Simulation summary

Within DFT (PBEsol), RbBe2BO3F2 (R32) is found to have a hole eff. mass (directional harmonic avg.) of 2.511 m0.
Within DFT-LDA, In2GaP3 (Cm) (-1.5% biaxial strain in the (001) plane) is found to have a hole eff. mass (directional harmonic avg.) of 0.163 m0, an elastic strain energy of 5.413 meV per atom and an average in-plane normal stress (+ tensile, − compressive) of -2.509 GPa.
Within DFT (PBE), cubic PbHfO3 (Pm-3m) (remark: doubtful) is found to have a hole eff. mass (directional harmonic avg.) of 1.637 m0.
InAgZr2O6 (I-42m) (on the lattice of InAgTi2O6) was studied in DFT (PBE), where its hole eff. mass (directional harmonic avg.) equals 2.378 m0.